Simulation summary

Q: What does r2SCAN give for Ta at the Σ9 symmetric tilt grain boundary with [1-10] tilt axis and (114) habit plane in fcc Ir (ground-state solute position, one solute per 1.25 nm² of boundary)?
A: The shortest Ta-Ir distance from the solute is 2.67 Å, the Bader charge of the Ta solute is 1.78 e and the Voronoi volume of the Ta solute is 15.4 Å³.